{"compound": "clean Cu(111)", "system": "Si atom (in SiH2; bonded to 2 H, and to 3 Cu of the surface) of the adsorbed product of the step SiH2Cl* → SiH2* + Cl* (earlier: SiH2Cl2 dissociates at its bond to Cl), surface concentration Γ = 1.14 nm⁻²", "method": "RPBE ΔSCF on r2SCAN+rVV10 geometries", "remark": "not checked against measurements; the product may have lower forms", "E_B(Si 2p3/2) + Φ(adsorbate-free surface) − E_B(Si 2p3/2, Si bonded to 2 H and 2 Cl in SiH2Cl2 gas) [eV]": -4.92}
{"compound": "bare Si(111), with adatoms and rest atoms (2×2)", "system": "Si atom (in C3H9Si; bonded to 3 C, and to Si of the surface) of reacted SiMe3Cl (split into C3H9Si (on Si) and Cl (on Si)), surface concentration Γ = 0.65 nm⁻²", "method": "PBEsol ΔSCF on r2SCAN+rVV10 geometries", "remark": "not checked against measurements; the real surface's full reconstruction is left out; other products may be lower", "Si 2p3/2 core-electron binding energy shift (ΔCEBE) from the Si site with 3 C and one Cl as bonded neighbours in an isolated SiMe3Cl molecule [eV]": -2.26}
{"compound": "GaAs(110) with coadsorbed OH and H, one on each first-layer Ga and As atom, respectively", "system": "Si atom (in Cl5Si2; bonded to 2 Cl and Si, and to O of the surface) of the adsorbed product of the step O-H* + Si2Cl6 → O-Si(SiCl3)Cl2* + HCl (SiCl3 = trichlorosilyl), surface concentration Γ = 0.74 nm⁻²", "method": "PBEsol ΔSCF on r2SCAN+rVV10 geometries", "remark": "not checked against measurements; the surface is metastable, as it has a lower form; the product may have lower forms", "Si 2p3/2 binding energy minus that of Si bonded to 3 Cl and Si in gaseous Si2Cl6 [eV]": -1.93}
{"compound": "adsorbate-free CoSi2(111) cut to expose an intact Si-Co-Si sandwich layer", "system": "Si atom (bonded to 3 H, and to Co and Si of the surface) of intact adsorbed SiH3, surface concentration Γ = 0.91 nm⁻²", "method": "PBEsol ΔSCF on r2SCAN+rVV10 geometries", "remark": "not checked against measurements", "Si 2p3/2 BE shift from Si with 4 bonded H neighbors in SiH4 vapor (WF of the adsorbate-free surface added) [eV]": -1.95}
{"compound": "bare monoclinic HfO2(001)", "system": "Si atom (in C6H16NSi; bonded to 2 H and N, and to O of the surface) of reacted SiH3(NiPr2) (split into C6H16NSi (on Hf and O) and H (on Hf)), coverage 0.95 per nm²", "method": "r2SCAN ΔSCF on r2SCAN+rVV10 geometries", "remark": "not checked against measurements; the surface is metastable, as it has a lower form; other products may be lower", "ΔBE(Si 2p3/2) vs. Si bonded to 3 H and N in SiH3(NiPr2)(g) [eV]": 0.76, "initial-state part of the Si 2p3/2 binding-energy shift relative to Si bonded to 3 H and N in gas-phase SiH3(NiPr2) [eV]": 2.06, "ΔE_FS(Si 2p3/2) vs. Si(3 H, N) in SiH3(NiPr2)(g) [eV]": -1.30}
{"compound": "bare Si0.5Ge0.5(100), with buckled dimers (p(2×2))", "system": "Si atom (in SiH3; bonded to 3 H, and to Si of the surface) of reacted Si2H6 (split into SiH3 (on Si) and SiH3 (on Ge)), coverage 0.82 per nm²", "method": "PBEsol ΔSCF on r2SCAN+rVV10 geometries", "remark": "not checked against measurements; one random arrangement of the alloy; other products may be lower", "Si 2p3/2 binding energy minus that of Si bonded to 3 H and Si in gaseous Si2H6 [eV]": -1.85}
{"compound": "clean wurtzite ZnO(10-10)", "system": "Si atom (in C4H13N2Si; bonded to H and 2 N, and to O of the surface) of the adsorbed product of the step SiH(NMe2)3 → SiH(NMe2)2* + NMe2*, surface concentration Γ = 0.75 nm⁻²", "method": "PBEsol ΔSCF on r2SCAN+rVV10 geometries", "remark": "not checked against measurements; the product may have lower forms", "Si 2p3/2 XPS binding-energy shift relative to Si bonded to H and 3 N in SiH(NMe2)3 vapour [eV]": 0.96}
{"compound": "pristine β-Si3N4(0001)", "system": "Si atom (in C2H7Si; bonded to H and 2 C, and to N of the surface) of reacted SiHMe3 (split into C2H7Si (on N and Si) and CH3 (on Si)), surface concentration Γ = 0.67 nm⁻²", "method": "HSE06 ΔSCF on r2SCAN+rVV10 geometries", "remark": "not checked against measurements; the surface is metastable, as it has a lower form; other products may be lower", "core-level Si 2p3/2 binding-energy shift (relative to Si bonded to H and 3 C in gaseous SiHMe3) [eV]": 1.39}